1. Ga$_{4}$S$_{2}$SeTe, two-dimensional crystal, +0.75% uniaxial strain along a shortest lattice vector: HSE06+D3(BJ) theoretical smallest direct gap 2.435 eV
2. Pb4Hg3S6Se (R3m), on the lattice of Cd4Hg3S6Se: DFT-HSE06 theoretical smallest direct gap 1.020 eV
3. wolframite-type GaTaO4 (P2/c), +2% biaxial strain in the (010) plane: DFT-HSE06 theoretical smallest direct gap 5.236 eV, energy relative to the unstrained cell 10.07 meV/atom, mean in-plane stress, positive in tension 7.509 GPa
4. Sc2In3AlN6 (P3m1): DFT (LDA) theoretical smallest direct gap 1.333 eV